Computed values

Compound & Symmetry & Case & Theory & Remark & Principal ⁵⁵Mn hyperfine value (smallest in size) [MHz] & Principal ⁵⁵Mn hyperfine value (middle in size) [MHz] & Principal ⁵⁵Mn hyperfine value (largest in size) [MHz] & Core-polarization part of the isotropic ⁵⁵Mn hyperfine coupling [MHz] \\
\hline
zinc-blende gallium monophosphide & F-43m & manganese at the gallium position (Mn_Ga), charge 0, spin 2, about C3v symmetry, nucleus: Mn with 4 P at 2.40 to 2.42 Å, part of the defect and with the most spin & HSE06 & transition-metal guests' couplings missed their lab check; the orbital term is left out, and may be large & -66.1 & -66.1 & -90.8 & -267 \\